Calculated properties

Mg₂ZnV₂O₈ (C2/m, monoclinic) | RPA@r2SCAN | mixing enthalpy with respect to R3̄m Mg₃V₂O₈ and R3̄m Zn₃V₂O₈ -5.970 meV atom⁻¹